tetragonal Cs3MgCl5 [I4/mcm, #140]
functional: r2SCAN+rVV10
net spin moment: 0.0 Bohr magnetons per atom

Mg2Hf3Pd2 [I4/mmm]
functional: r2SCAN
net spin moment: 0.0 Bohr magnetons per atom

tetragonal LaFe2P2 [I4/mmm, #139]
functional: r2SCAN
net spin moment: 0.0 Bohr magnetons per atom

tetragonal HgInAs2 [I-42d, #122]
functional: PBE
net spin moment: 0.0 Bohr magnetons per atom